DFT results

When Al7P2As4Sb [R3m] is calculated with HSE06, the energy of formation is -0.6 eV per atom. We ran r²SCAN+D3(BJ) on CsKAgF5 [Pmmm] (remark: doubtful: it includes the strain energy of another functional's geometry) and found that its energy of formation is -2.1 eV per atom. We ran MACE-MPA-0+D3(BJ) (machine-learned potential) on Cs2TlTaSe4 [I-42m] and found that its energy of formation is -1.0 eV per atom. When VNiGa [I4mm] is calculated with r2SCAN, the energy of formation is -0.3 eV per atom. When InAl4Sb5 [I-4] is calculated with optB88-vdW (remark: doubtful: it includes the strain energy of another functional's geometry), the energy of formation is -0.2 eV per atom. When In5AlN3P3 [P3m1] is calculated with LDA (remark: doubtful: it includes the strain energy of another functional's geometry), the energy of formation is -0.2 eV per atom. We ran HSE06 on Ta2GaB [R3m] and found that its energy of formation is -0.6 eV per atom. We ran N12 on Si3P4 [P31c] and found that its energy of formation is 0.0 eV per atom. We ran PET-OMat-S+D3(BJ) (machine-learned potential) on Be2HgZnTe4 [P3m1] and found that its energy of formation is -0.2 eV per atom. We ran PET-MAD-S 1.6 (machine-learned potential) on Ag3Au3H4F2 [Cm] and found that its energy of formation is -0.2 eV per atom. We ran LDA on Hf2RuZn [P4/mmm] and found that its energy of formation is -0.5 eV per atom. When Mg2ZnHg3Se3Te3 [Cm] is calculated with LDA (remark: doubtful: it includes the strain energy of another functional's geometry), the energy of formation is -0.5 eV per atom. We ran rVV10 on Sc4Se3Te3 [Cm] and found that its energy of formation is -1.4 eV per atom. We ran rev-vdW-DF2 on ScZrRuAu [P4mm] (remark: doubtful: it includes the strain energy of another functional's geometry) and found that its energy of formation is -0.7 eV per atom. We ran LDA on BaAgSiGe2 [I4mm] and found that its energy of formation is -0.4 eV per atom. When Zr2Cu2Si2AsP [P4mm] is calculated with r2SCAN, the energy of formation is -0.7 eV per atom. We ran PET-MAD-S 1.6 (machine-learned potential) on PbCd4Te2Se3 [Cm] and found that its energy of formation is -0.6 eV per atom. We ran rMS-RPBEl on Mg5S2SeTe2 [R3m] (remark: doubtful: it includes the strain energy of another functional's geometry) and found that its energy of formation is -1.1 eV per atom. We ran PBEsol+D3(BJ) on ZnCAs2 [R-3m] and found that its energy of formation is 0.9 eV per atom. When MgCd3O4 [Cmmm] is calculated with PBEsol, the energy of formation is -1.5 eV per atom. We ran r²SCAN+D4 on Li2TlGaS4 [I-4] (remark: doubtful: it includes the strain energy of another functional's geometry) and found that its energy of formation is -1.0 eV per atom. We ran LDA on SnTi2Se6 [C2/m] and found that its energy of formation is -0.9 eV per atom. We ran BEEF-vdW on Ta2W3V4 [P-3m1] and found that its energy of formation is 0.0 eV per atom. We ran LDA on Pt7Cu [Fm-3m] (remark: doubtful: it includes the strain energy of another functional's geometry) and found that its energy of formation is 0.0 eV per atom. We ran SevenNet-0+D3(BJ) (machine-learned potential) on As4SeS3Cl4 [Cm] (remark: doubtful: it relaxed to a cell whose proportions differ from the given one's by over 8%) and found that its energy of formation is -0.5 eV per atom. When Cs2KSc3Te6 [C2/m] is calculated with PET-MAD-S 1.6 (machine-learned potential), the energy of formation is -1.5 eV per atom. We ran r2SCAN on Cd2CuZnO4 [P-42m] (remark: doubtful: it relaxed to a cell whose proportions differ from the given one's by over 8%) and found that its energy of formation is -1.1 eV per atom. We ran MS-PBEl on Nb3Te [Pm-3n] and found that its energy of formation is -0.3 eV per atom. When HfSiC2 [Pmc21] is calculated with RPA@r²SCAN, the energy of formation is -0.2 eV per atom. When Mg2Bi2S4BrCl [Cm] is calculated with HSE06, the energy of formation is -1.1 eV per atom. When Rb2TeBr4I2 [C2/m] is calculated with r2SCAN, the energy of formation is -1.2 eV per atom. We ran HSE06 on Hg2ZnSeTe2 [Imm2] and found that its energy of formation is -0.4 eV per atom.